Calculated properties

Calculations on the second intermediate in the aqueous cleavage of the Si-N bond of Si(NH2)3-NHSiH3 (a cluster model of silicon nitride) by water (helped by acetic acid) (3 further explicit waters, etchant at 1 mol/L, associative path; at this point: adduct) with ωB97M-V/SMD//B3LYP-D4 yield a Si–N(leaving group) Wiberg bond index of 0.70, a net atomic charge of the silicon centre from intrinsic atomic orbitals of 1.71 e, an IAO atomic charge on the departing N atom of -1.16 e and a bond order (Wiberg) of the new Si–O linkage of 0.55.
Calculations on the fourth intermediate in the aqueous cleavage of the Si-N bond of Si(NH2)3-NHSiH3 (a cluster model of silicon nitride) by two HF (3 further explicit waters, etchant at 1 mol/L, its parts already together, associative path; at this point: adduct) with ωB97M-V/SMD//B3LYP-D4 yield a Si–N(leaving group) Wiberg bond index of 0.47, a net atomic charge of the silicon centre from intrinsic atomic orbitals of 1.81 e and an IAO atomic charge on the departing N atom of -0.97 e.
Calculations on the fifth intermediate in the aqueous cleavage of the Si-N bond of Si(NH2)F2-NH2 (a cluster model of silicon nitride) by HF with H3O⁺ (3 further explicit waters, etchant at 1 mol/L, its parts already together, associative path; at this point: adduct) with ωB97M-V/SMD//B3LYP-D4 yield a Si–N(leaving group) Wiberg bond index of 0.46, a net atomic charge of the silicon centre from intrinsic atomic orbitals of 1.94 e, an IAO atomic charge on the departing N atom of -0.76 e and a bond order (Wiberg) of the new Si–O linkage of 0.54.
Calculations on the first intermediate in the aqueous cleavage of the Si-N bond of Si(OH)3-NHSiH3 (a cluster model of silicon nitride) by NH2OH (by its O) (3 further explicit waters, etchant at 1 mol/L, associative path; at this point: adduct) with ωB97M-V/SMD//B3LYP-D4 yield a Si–N(leaving group) Wiberg bond index of 0.39, a net atomic charge of the silicon centre from intrinsic atomic orbitals of 1.81 e and an IAO atomic charge on the departing N atom of -0.93 e.
Calculations on the third intermediate in the aqueous cleavage of the Si-N bond of Si(NH2)F2-NHSiH3 (a cluster model of silicon nitride) by acid hydrolysis with H3O⁺ (3 further explicit waters, etchant at 1 mol/L, associative path; at this point: adduct) with ωB97M-V/SMD//B3LYP-D4 yield a Si–N(leaving group) Wiberg bond index of 0.50, a net atomic charge of the silicon centre from intrinsic atomic orbitals of 1.95 e, an IAO atomic charge on the departing N atom of -0.95 e and a bond order (Wiberg) of the new Si–O linkage of 0.80.
Calculations on the aqueous species Si(OH)3–NHCH3 (before any attack on the bond shown by the dash) with ωB97M-V/SMD//B3LYP-D4 yield a Si–N(leaving group) Wiberg bond index of 0.82, a net atomic charge of the silicon centre from intrinsic atomic orbitals of 1.91 e, an IAO atomic charge on the departing N atom of -0.90 e, a HOMO eigenvalue of -9.259 eV and an ε_LUMO (orbital may be diffuse) of 0.706 eV.
With ωB97M-V/SMD//B3LYP-D4, we obtain for the second intermediate in the aqueous cleavage of the Si-N bond of Si(NHSiH3)2(OH)-NHSiH3 (a cluster model of silicon nitride) by HF with H3PO4 (3 further explicit waters, etchant at 1 mol/L, its parts already together, associative path; at this point: adduct) a Si–N(leaving group) Wiberg bond index of 0.41, a net atomic charge of the silicon centre from intrinsic atomic orbitals of 1.76 e and an IAO atomic charge on the departing N atom of -0.93 e.
With ωB97M-V/SMD//B3LYP-D4, we obtain for the fourth intermediate in the aqueous cleavage of the Si-N bond of Si(NHSiH3)(NH2)2-NHSiH3 (a cluster model of silicon nitride) by HF2⁻ (3 further explicit waters, etchant at 1 mol/L, associative path; at this point: adduct) a Si–N(leaving group) Wiberg bond index of 0.75, a net atomic charge of the silicon centre from intrinsic atomic orbitals of 1.76 e, an IAO atomic charge on the departing N atom of -1.18 e and a bond order (Wiberg) of the new Si–F linkage of 0.47.
Calculations on the first intermediate in the aqueous cleavage of the Si-N bond of Si(NH2)2-NH in the ring Si(NH2)2NH(SiH2NH) (a cluster model of silicon nitride) by F⁻ (3 further explicit waters, etchant at 1 mol/L, associative path; at this point: adduct) with ωB97M-V/SMD//B3LYP-D4 yield a Si–N(leaving group) Wiberg bond index of 0.52, a net atomic charge of the silicon centre from intrinsic atomic orbitals of 1.75 e, an IAO atomic charge on the departing N atom of -1.19 e and a bond order (Wiberg) of the new Si–F linkage of 0.45.
Calculations on the fourth transition state in the aqueous cleavage of the Si-N bond of SiH(NH2)2-NHSiH3 (a cluster model of hydrogen-rich nitride or polysilazane) by water (helped by H3PO4) (3 further explicit waters, etchant at 1 mol/L, associative path; at this point: H transfer) with ωB97M-V/SMD//B3LYP-D4 yield a Si–N(leaving group) Wiberg bond index of 0.63, a net atomic charge of the silicon centre from intrinsic atomic orbitals of 1.49 e and an IAO atomic charge on the departing N atom of -1.15 e.
With ωB97M-V/SMD//B3LYP-D4, we obtain for the third intermediate in the aqueous cleavage of the Si-N bond of Si(NHSiH3)2F-NHSiH3 (a cluster model of silicon nitride) by HF with H3PO4 (3 further explicit waters, etchant at 1 mol/L, its parts already together, associative path; at this point: adduct) a Si–N(leaving group) Wiberg bond index of 0.48, a net atomic charge of the silicon centre from intrinsic atomic orbitals of 1.83 e, an IAO atomic charge on the departing N atom of -0.93 e and a bond order (Wiberg) of the new Si–O linkage of 0.42.
Calculations on the fourth transition state in the aqueous cleavage of the Si-N bond of Si(NH2)2(OH)-NHSiH3 (a cluster model of silicon nitride) by water (3 further explicit waters, in pure water, associative path; at this point: H transfer) with ωB97M-V/SMD//B3LYP-D4 yield a Si–N(leaving group) Wiberg bond index of 0.38, a net atomic charge of the silicon centre from intrinsic atomic orbitals of 1.76 e and an IAO atomic charge on the departing N atom of -0.94 e.